Simulation summary

PBEsol run on Ga2NAs in R3m, at 6 GPa (remark: doubtful) finished: polarization-averaged intraband plasma energy = 2.618 eV, unscreened plasma energy in the basal plane = 2.942 eV, unscreened plasma frequency along c = 1.802 eV